At the r2SCAN on HSE06 geometries level, a native C interstitial (C_{i}) in 4H-SiC (4H polytype, charge +1, spin 1/2, about C1 symmetry, nucleus: C with 4 Si at 1.84 to 1.90 Å, 3.68 Å from the atom with the most spin, mean of 2 alike) shows a net unpaired spin inside the atomic Voronoi polyhedron of 0.032 electrons.

According to PBEsol Born charges, the cell's unreacted O-H bonds (5, held in place) around the step O-H* + SiMe3(OEt) → O-SiMe3* + EtOH on a-SiO2 with 4.1 surface OH sites per nm² (1.5 nm² cell) (remark: not checked against measurements; one small patch, and a learned potential made the glass; rough, from few k-points) has a total IR absorption intensity of these bonds' stretches in the step's initial state (E-field along the surface normal) of 90 km/mol.

According to r2SCAN ΔSCF on r2SCAN+rVV10 geometries, an F atom (bonded to 3 Mo of the surface) of the adsorbed product of the step WF5* → WF4* + F* (earlier: WF6 dissociates at its bond to F) on clean Mo(110) (coverage 0.89 per nm²) (remark: its lab check passed, but had no case like this; the product may have lower forms) has a BE(F 1s) relative to the Fermi edge with single-line experimental calibration of 684.65 eV.

At the r2SCAN-D4//ωB97X-D3(BJ) level, gas-phase IrCl(CO)3 fragmentation yielding IrCl(CO)2 and CO (remark: not checked against measurements) shows an energy required to break the bond at T = 0 K of 1.55 eV.

According to CCSD(T)//ωB97X-D3(BJ), the gas-phase dissociative electron attachment e⁻ + PbI4 → PbI3 + I⁻ (remark: not checked against measurements) has a thermochemical reaction threshold ΔE(0 K) of -1.40 eV.

At the LAK on r2SCAN geometries level, R3m-phase InGaZnO4 doped on the Ga site at Lu/(Lu + Ga) = 25 at.% (3.1×10²¹ Lu atoms/cm³) (crystal with Ga and Zn in separate layers, periodic array of neutral dopants, at the undoped r2SCAN lattice, no spin-orbit coupling) (remark: not checked against measurements) shows a relative conduction band velocity at EF assuming one electron per dopant (doped over undoped, with the dopant-array band-folding correction) of 1.03, a conduction-band spectral weight after unfolding, at the energy one electron per impurity atom would reach of 91 %, a relative Lu weight in conduction-band states at the one-electron-per-dopant filling level of 2.2 % and a wavefunction weight of the undoped conduction band on the replaced atom, at the nominal Fermi level for one electron per impurity atom of 4.5 %.

According to HSE06, Sn diffusing interstitially in beta-Si3N4 (P6_3/m) (path: the lowest for long-range travel along one line, charge 0) (remark: not checked against measurements) has a minimum eigenvalue of ΔPij = Pij(saddle) − ⟨Pij(ground state)⟩, averaged over orientations, P being the elastic dipole tensor (positive for expansion) of -1.8 eV, an intermediate principal value of the saddle-point elastic dipole tensor relative to the orientation-averaged ground state (positive = expansive) of 0.0 eV and a largest eigenvalue of ΔPij = Pij(saddle) − ⟨Pij(ground state)⟩ averaged over orientations (positive for lattice expansion) of 0.0 eV.

According to harmonic transition-state theory on r2SCAN+rVV10//rev-vdW-DF2, the reaction N(CH3)3* → CH3N(CH2)CH3* + H* on Al/Sc-terminated Al3Sc(111) (remark: the same calculation in rev-vdW-DF2 missed its lab check on barriers) has a log10 of the forward rate coefficient in s⁻¹ at 200 °C of 0.7, a log10 of the forward rate coefficient in s⁻¹ at 300 °C of 2.8, a log10 of the forward rate coefficient in s⁻¹ at 400 °C of 4.4, a lg(k_rev/s⁻¹) at 300 °C, site-normalised, unit coverages of 1.7 and a log10 of the reactive sticking probability at 300 °C of -4.7.

According to PBE0-D3(BJ)//ωB97X-D3(BJ), the gas-phase ion-pair formation e⁻ + Ni(CO)3(NMe3) → Ni(CO)2(NMe3)⁻ + CO⁺ + e⁻ (remark: not checked against measurements; the double hybrid and the other functionals disagree) has a thermochemical reaction threshold ΔE(0 K) of 15.09 eV.

At the ωB97M-V//ωB97X-D3(BJ) level, the metathesis reaction SiF4 + SiH3N(CH3)2 → SiF3N(CH3)2 + SiH3F in the gas phase (remark: not checked against measurements) shows a ΔrH(298 K) of -15.3 kJ/mol, a Gibbs free energy change for the reaction at 100 °C and 1 bar of -18.2 kJ/mol, a Gibbs free energy change for the reaction at 200 °C and 1 bar of -18.5 kJ/mol, a Gibbs free energy change for the reaction at 300 °C and 1 bar of -18.8 kJ/mol and a Gibbs free energy change for the reaction at 400 °C and 1 bar of -19.0 kJ/mol.

At the r2SCAN+rVV10//rev-vdW-DF2 level, *SiHCl3 → *SiHCl2 + *Cl on the Ni/Si-terminated NiSi(111) facet (remark: not checked against measurements) shows a ΔE of reaction with adsorbates at infinite separation of -1.56 eV.

At the r²SCAN level, an O atom (bonded to 1 Ga and 3 Zn; 3.38 Å from the defect) at an O vacancy (charge 0; the missing O was bonded to 1 In, 1 Ga and 2 Zn; nearest metals Ga at 1.4 Å, Zn at 1.4 Å, In at 2.5 Å, Zn at 2.7 Å and Zn at 3.4 Å) in amorphous In-Ga-Zn-O (In:Ga:Zn = 1:3:2) (remark: such values missed their lab check; a learned potential made the glass) shows a C_Q (e²qQ/h) of ¹⁷O of 3.20 MHz and a η (EFG) of 0.82.

At the transition-state theory on ωB97M-V//r2SCAN+rVV10 level, pyrrole adsorbed on amorphous HfO2 with 6.7 OH per nm² (1.19 nm² cell, gas at 10 Pa) (remark: not checked against measurements; one patch of a glass that a learned potential made) shows a base-10 logarithm of the equilibrium fractional coverage of the intact adsorbate at 250 °C, without reactions of -4.0.

At the transition-state theory on r2SCAN+rVV10 level, the reaction C3H9Si* + H2O → C3H10OSi + H* at a full inhibitor layer of (dimethylamino)trimethylsilane (bound by SiMe3(NMe2) + H* → SiC3H9* + C2H7N; 2.7 per nm²) on a-Al2O3 slab with 7.2 surface OH per nm² (1.11 nm² cell, gas at 10 Pa) (remark: this method missed its lab check on layers' densities and losses; a higher saddle may lie on the way; a lower path may exist; one patch of a glass that a learned potential made; the slab has a lower form; with estimated vibrations) shows a log10 of the net rate per site in s⁻¹ at 150 °C, ignoring competing reactions of -10.3, a log10 of the net rate per site in s⁻¹ at 250 °C, ignoring competing reactions of -8.3, a log10 of the net rate per site in s⁻¹ at 350 °C, ignoring competing reactions of -6.9 and a log10 of the net rate per site in s⁻¹ at 450 °C, ignoring competing reactions of -5.8.

According to rev-vdW-DF2, H2 adsorbed on Ru(0001) precovered with 1.3 cymene per nm² (1.59 nm² cell, cymene: p-cymene) (remark: this method missed its lab check on clean surfaces; an adsorbed state may be short-lived) has a ΔE_ads (negative for stable adsorption) of -0.42 eV.

According to binary-encounter-Bethe (BEB) theory on Hartree-Fock orbitals with an ωB97M-V threshold, gaseous FeF3 (name: iron trifluoride) (remark: not checked against measurements; Hartree-Fock's electronic state may differ from DFT's) has a total EI cross section (200 eV) of 5.37 Å², a total EI cross section (500 eV) of 3.72 Å² and a total EI cross section (1000 eV) of 2.42 Å².

According to RPBE//rev-vdW-DF2, the elementary step *AlCl → *Al + *Cl on W(110) (remark: this method puts whole depositions too far uphill) has a ΔE of reaction with adsorbates at infinite separation of 0.25 eV.

According to detailed balance with unit sticking on rev-vdW-DF2, CpH adsorbed on Si-terminated TaSi2(10-12) (remark: this method missed its lab check on binding energies) has a common logarithm of the desorption rate coefficient k_des in s⁻¹ at 200 °C of 5.3, a common logarithm of the desorption rate coefficient k_des in s⁻¹ at 300 °C of 7.5 and a common logarithm of the desorption rate coefficient k_des in s⁻¹ at 400 °C of 9.1.

According to CCSD(T)//ωB97X-D3(BJ), the gas-phase dissociative ionization e⁻ + Pd(PMe3) → Pd + PMe3⁺ + 2 e⁻ (remark: not checked against measurements) has a thermochemical reaction threshold ΔE(0 K) of 10.01 eV.

At the r2SCAN+rVV10 level, the Cu adatom defect in free-standing monolayer InSe shows a charge state with the lowest formation energy at midgap EF of 1 e.

According to ωB97M-V//PBE0-D3(BJ), the gas-phase reaction BH2(CF3) → BH(CF3) + H (remark: not checked against measurements) has a bond dissociation enthalpy, ΔH_298 of 453.0 kJ/mol, a ΔrG (298 K, 1 bar) of 418 kJ/mol, a ΔrG (500 K, 1 bar) of 393 kJ/mol and a ΔrG (700 K, 1 bar) of 367 kJ/mol.

According to ωB97X-D3(BJ), the reactant complex of the gas-phase ligand exchange Pt(CH3)2(cod) + AlCl3 → Pt(CH3)(cod)Cl + Al(CH3)Cl2 (singlet; cod: 1,5-cyclooctadiene) has a Pt–C separation for the bond that undergoes scission in the reaction of 2.05 Å, a platinum-carbon bond order from Mayer analysis for the bond that the reaction breaks of 0.98, an Al–Cl separation for the bond that undergoes scission in the reaction of 2.14 Å, an aluminum-chlorine bond order from Mayer analysis for the bond that the reaction breaks of 1.03, a Pt–Cl distance (bond formed in the reaction) of 3.59 Å and a Pt–Cl Mayer BO (bond made in the reaction) of 0.03.

At the RPBE//rev-vdW-DF2 level, *CH3N(CH3)CH2C(CH3)O → *CH3CCH2N(CH3)CH3 + *O on the Al/Ni-terminated NiAl(110) facet (remark: the reactant is unbound in this method, so this means little) shows an Ea from the adsorbed reactant of 0.55 eV.

At the ωB97M-V/SMD//B3LYP-D4 level, the second transition state in the aqueous cleavage of the Ti-N bond of Ti(OH)3-NHTi(OH)3 (a cluster model of the oxidised surface of a nitride of Ti) by H2SO4 (3 further explicit waters, etchant at 1 mol/L, its parts already together, a path on which the metal first binds the new group; at this point: Ti-O forms) shows a Wiberg bond index of the Ti–N bond to the leaving group of 0.54, a central Ti atomic charge (IAO) of 1.49 e, an IAO partial charge of the leaving nitrogen atom of -0.92 e and a WBI of the forming Ti–O bond of 0.09.

According to r²SCAN, an O atom (bonded to 1 In and 2 Zn; 3.56 Å from the defect) at interstitial H (charge -1; as a hydroxyl; nearest metals Zn at 2.4 Å, Zn at 2.7 Å, In at 2.7 Å, In at 2.7 Å and In at 2.8 Å) in amorphous In-Ga-Zn-O (In:Ga:Zn = 1:3:6) (remark: such values missed their lab check; a learned potential made the glass; metals trap two of the electrons, and in HSE06 such forms are almost never as stable as charge +1; includes a lasting rearrangement of the glass) has a C_Q (e²qQ/h) of ¹⁷O of 4.97 MHz and a η (EFG) of 0.85.

At the RPBE//rev-vdW-DF2 level, dissociation of adsorbed SiH2Br2 into SiHBr2* and H* on Si-terminated C54 TiSi2(111) (remark: no saddle, as the path falls straight to the products; the top lies below the separated reactants or products) shows an apparent barrier along the proposed path, referenced to the gas-phase reactant of 0.19 eV.

According to ωB97X-D3(BJ), gaseous CrO2Me2 (name: dimethyldioxochromium) has a zero-point energy of 2.149 eV.

At the HSE06 on r2SCAN geometries level, a Zn atom (bonded to 4 O and 1 H; to 4 O without the defect; 1.86 Å from the defect) at interstitial H (charge -1; as H on metal; nearest metals In at 1.8 Å, Zn at 1.9 Å, Zn at 1.9 Å, Zn at 2.3 Å and Ga at 3.2 Å) in amorphous In-Ga-Zn-O (In:Ga:Zn = 2:1:1) (remark: such values missed their lab check; a learned potential made the glass; usually not the lowest form at this charge) shows a zinc-67 quadrupolar coupling C_Q of -14.7 MHz.

According to scalar-relativistic Hartree-Fock, a neutral Na atom interacting with a neutral In atom in vacuum (lowest electronic state found, relative to the separate atoms) (remark: not checked against measurements) has an interaction energy ΔE_int at 1.8 Å of 5.138 eV, an interaction energy ΔE_int at 2 Å of 2.950 eV, an interaction energy ΔE_int at 2.2 Å of 1.538 eV, an interaction energy ΔE_int at 2.4 Å of 0.699 eV and an interaction energy ΔE_int at 2.6 Å of 0.228 eV.

According to PBE0-D3(BJ)//ωB97X-D3(BJ), the metathesis reaction BBr3 + AlH(CH3)2 → BHBr2 + Al(CH3)2Br in the gas phase (remark: not checked against measurements) has a ΔrH(298 K) of -107.6 kJ/mol.

At the PBEsol level, hexagonal wurtzite Al0.67Sc0.33N with a cation-site Be fraction of 8.33% and an anion-site O fraction of 8.33% (stress-free, one quasi-random Al28Sc16Be4N44O4 cell, lowest unconstrained path found for polarization reversal in 48 formula units) (remark: not checked against measurements) shows a polarization switching barrier of 43.2 meV per formula unit.

At the ωB97M-V/SMD//B3LYP-D4 level, the aqueous cleavage of the Si-Si bond of Si(OH)-Si at a corner of a ten-atom cage cut from silicon and capped with H, as on a (111) face (a cluster model of silicon) by water (3 further explicit waters, in pure water, associative path) (remark: this method missed its lab check) shows a G_rel of the reactant complex (RC) at 25 °C, with the infinitely separated reactants set to zero of 15.1 kJ/mol, a ΔG(INT1, adduct) at 25 °C relative to separated reactants of 87.6 kJ/mol, a free energy of intermediate 2, with the bond cleaved and a new group on the centre, relative to the isolated reactants at 25 °C of 102.5 kJ/mol and a Gibbs free energy of the product complex relative to the separated reactants at 25 °C of -63.5 kJ/mol.